- sodium vanadium fluoride NaV₂F₇ in Cmmm, No. 65: PBE+U heat of formation -3.15 eV atom⁻¹
- scandium aluminum antimonide ScAl₂Sb₃ in P-6m2, No. 187: PET-OMAD-S (machine-learned potential) elastic stiffness constant C44 26.53 GPa